Simulation summary

According to PET-OMAD-S (machine-learned potential), Cu₆InSn (space group P4/mmm) (1 + 1 superlattice) has a ΔEf of 0.01 eV atom⁻¹.
According to vdW-DF-cx, Ir₄GaSn₂Pb (space group P6̄m2) (2 + 2 superlattice) (remark: doubtful: it includes the strain energy of another functional's geometry) has a ΔEf of 0.08 eV atom⁻¹.
At the PET-OMat-S (machine-learned potential) level, TiCoSi (space group Pnma) shows a ΔEf of -0.82 eV atom⁻¹.
According to DFT (PBEsol), TaP (space group I4₁md) has a ΔEf of -1.02 eV atom⁻¹.
At the DFT (PBEsol) level, Zn₂VSe₂S₂ (space group C2) (1 + 1 superlattice) shows a ΔEf of -0.57 eV atom⁻¹.
At the r2SCAN meta-GGA level, Hf₂Ta₂InGa (space group P2/c) (2 + 2 superlattice) shows a ΔEf of -0.13 eV atom⁻¹.
According to MS-B86bl, Mg₂Sn₂SbPAs₂ (space group P1) (2 + 2 superlattice) (remark: doubtful: it includes the strain energy of another functional's geometry) has a ΔEf of -0.26 eV atom⁻¹.
According to HSE06 hybrid DFT, cubic Laves phase TiCr₂ has a ΔEf of 0.62 eV atom⁻¹.